| Crystal | Symmetry | Theory | Result | observed |
|---|---|---|---|---|
| MnNiSi2 | P2_1 | DFT (r2SCAN) | density ρ 6.26 g/cm3; formation energy with respect to competing phases 29 meV atom⁻¹; cohesion energy 4.69 eV/atom; density of states at the Fermi level 0.18 per eV per atom | - |
| tetragonal Mo2B | I4/mcm | DFT (r2SCAN) | density ρ 9.24 g/cm3; formation energy with respect to competing phases 21 meV atom⁻¹; cohesion energy 6.13 eV/atom; density of states at the Fermi level 0.66 per eV per atom | density 9.2 g/cm³ (tetragonal, 298 K) |
| Er3Ni2Ga4 | C2/m | DFT (r2SCAN) | density ρ 9.16 g/cm3; formation energy with respect to competing phases 10 meV atom⁻¹; density of states at the Fermi level 0.53 per eV per atom | - |
| Cs3Ag3As2 | R-3m | r2SCAN+rVV10 | density ρ 5.63 g/cm3; formation energy with respect to competing phases -41 meV atom⁻¹; cohesion energy 2.69 eV/atom | - |
| Ag2CdGeTe4 | I-42m | DFT (r2SCAN) | density ρ 5.86 g/cm3; formation energy with respect to competing phases 1 meV atom⁻¹; cohesion energy 2.68 eV/atom | - |
| CuGeAsS | Pca2_1 | DFT (r2SCAN) | density ρ 5.03 g/cm3; formation energy with respect to competing phases 21 meV atom⁻¹; cohesion energy 3.64 eV/atom | - |
| SnV3O9 | Cc | r2SCAN+U | density ρ 3.28 g/cm3; formation energy with respect to competing phases 38 meV atom⁻¹ | - |
| Zn2TeS | Cm | r2SCAN+rVV10 | density ρ 5.15 g/cm3; formation energy with respect to competing phases 48 meV atom⁻¹; cohesion energy 2.94 eV/atom | - |
| MnRhZn6 | P4/mmm | DFT (r2SCAN) | density ρ 8.39 g/cm3; formation energy with respect to competing phases 4 meV atom⁻¹; cohesion energy 2.43 eV/atom; density of states at the Fermi level 0.24 per eV per atom | - |
| Pd5Au3 | C222 | DFT (r2SCAN) | density ρ 14.68 g/cm3; formation energy with respect to competing phases 6 meV atom⁻¹; cohesion energy 3.92 eV/atom; density of states at the Fermi level 1.04 per eV per atom | - |
| Sc2Au | Pnma | DFT (r2SCAN) | density ρ 7.47 g/cm3; formation energy with respect to competing phases -91 meV atom⁻¹; cohesion energy 4.54 eV/atom; density of states at the Fermi level 0.57 per eV per atom | - |
| CuMn2(PO4)2 | P-1 | r2SCAN+U | density ρ 3.93 g/cm3; formation energy with respect to competing phases -17 meV atom⁻¹ | - |